DFT results

Formula  Space group  Functional  Energy of formation [eV/atom]
K5H4Cl  Immm  r²SCAN  -0.7